First-principles data

Task: estimate the r2SCAN result for a (010) film of Au4CuGa (about 11 Å thick ({001} on the underlying tetragonal axes), with Pt for the outermost Au) (remark: doubtful).
Answer: vacuum work function 5.51 eV

Task: estimate the r2SCAN result for the (111) face of Rh3 Sn1 (Pm-3m, No. 221) (11.3-Å-thick slab).
Answer: vacuum work function 4.71 eV